Calculated properties

Compound	Space group	Case	Method	Remark	log₁₀ c<sub>eq</sub> (dissolved P atoms per host atom, T = 100 °C)	log₁₀ c<sub>eq</sub> (dissolved P atoms per host atom, T = 400 °C)	log₁₀ c<sub>eq</sub> (dissolved P atoms per host atom, T = 800 °C)
Cu (copper)	Fm-3m	P<sub>i</sub>, p(PH<sub>3</sub>) = p(H<sub>2</sub>) = 1 bar, assuming no compound formation	DFT-r2SCAN	not checked against measurements	-30.0	-15.8	-9.1